Computed values

Within r2SCAN, Sr2MgTeO6 (C2/m) is found to have a formation energy of -2.55 eV per atom.
Within r2SCAN, 3C-germanium carbide (no spin) is found to have a formation energy of 0.39 eV per atom.
Co1 Hg2 Mo1 O6 (#1) was studied in r²SCAN+U, where its formation energy equals -1.21 eV per atom.
Measurements on GaP (sphalerite, F-43m) find a formation enthalpy of -24.4 kcal/mol, or -0.529 eV/atom (298 K, dissociation pressure). Within r2SCAN, GaP (Pnnm) is found to have a formation energy of -0.48 eV per atom.
Within r²SCAN+rVV10, Ga2SbAs (Pna21) is found to have a formation energy of -0.30 eV per atom.
Within r2SCAN, Ag1 B2 Ba2 Na1 O6 (#14) is found to have a formation energy of -2.46 eV per atom.
Within r²SCAN+rVV10, Bi2 O5 Te1 (#15) is found to have a formation energy of -1.32 eV per atom.
HfNbP (Pnma) was studied in r2SCAN, where its formation energy equals -1.13 eV per atom.
Nb3TeBr3Cl4 (P3m1) was studied in r²SCAN+D4, where its formation energy equals -1.32 eV per atom.
When Sn (gray, Fd-3m) is measured, the formation enthalpy is -0.5 kcal/mol (298 K). Within HSE06, type-I clathrate Sn (Pm-3n) is found to have a formation energy of 0.03 eV per atom.
Be4 Cu1 O5 (#115) was studied in r²SCAN+U, where its formation energy equals -2.58 eV per atom.
Mo4 Sb1 Ta3 (#146) was studied in r2SCAN, where its formation energy equals -0.03 eV per atom.
Al2 Mo1 (#180) was studied in r2SCAN, where its formation energy equals -0.17 eV per atom.
Within r2SCAN, Ba2 F34 Mg11 Sb2 Tl2 (#2) is found to have a formation energy of -3.50 eV per atom.
Ag3SnGe4P6 (Fmm2) was studied in r2SCAN, where its formation energy equals -0.06 eV per atom.
Bi1 C2 O6 Rb1 (#4) was studied in rev-vdW-DF2, where its formation energy equals -1.59 eV per atom.
Co4 Ga3 Ta1 (#166) was studied in r2SCAN, where its formation energy equals -0.24 eV per atom.
Cu8 Ge1 S12 Zn3 (#8) was studied in r2SCAN, where its formation energy equals -0.49 eV per atom.
Within HSE06, BaLaAlGeO6 (F-43m) is found to have a formation energy of -2.79 eV per atom.
Within HSE06, C3 Mg1 S4 Y6 (#166) is found to have a formation energy of -1.48 eV per atom.
Within optB86b-vdW, H1 Li2 (#166) is found to have a formation energy of -0.27 eV per atom.
Within r2SCAN, Nb1 Ru1 Si1 (#189) is found to have a formation energy of -0.70 eV per atom.
Al1 Ir4 Ta3 (#123) was studied in r2SCAN, where its formation energy equals -0.77 eV per atom.
Li2GaGeO3N (Pmn21) was studied in HSE06, where its formation energy equals -1.57 eV per atom.